Q: What does RPBE give for MgAlCH [P4/mmm] (+1.5% uniaxial strain along [110])?
A: The lowest ω$_{opt}$(Γ) (< 0 if imaginary) is 182.9 cm⁻¹.